{"compound": "TaPt2Ni", "space_group": "I4/mmm", "method": "EAM (force field)", "remark": "doubtful: it relaxed to a cell whose proportions differ from the given one's by over 8%", "volume [Å³/atom]": 14.4}
{"compound": "GeC", "space_group": "R3m, no. 160", "system": "on the lattice of SiC", "method": "LAK", "hole mass (harmonic mean over directions) [m_e]": 0.445}